{"formula": "PbSnSSe", "sg": "Cm, no. 8", "xc": "HSE06", "remark": "doubtful: it includes the strain energy of another functional's geometry", "formation energy referenced to the C2/m phases of Pb2SSe and Sn2SSe [meV atom⁻¹]": -2.979}